DFT results

V2CN (P3m1) by GGA-PBEsol => elastic constant C33 546.9 GPa, elastic constant C44 216.7 GPa, Poisson's ratio (Hill average) 0.255, longitudinal speed of sound in a polycrystal 9.780 km/s, transverse speed of sound in a polycrystal 5.611 km/s, elastic Debye temperature 905.8 K